DFT results

1. the second intermediate in the aqueous cleavage of the Ge-O bond of Ge(OH)3-OGe(OH)3 (a cluster model of GeO2) by H3PO4, 1 further explicit water, etchant at 1 mol/L, associative path; at this point: adduct: ωB97M-V/SMD//B3LYP-D4 Wiberg bond index of the Ge–O bond to the leaving group 0.72, IAO charge on the central Ge atom 1.75 e, q_IAO(leaving O) -0.94 e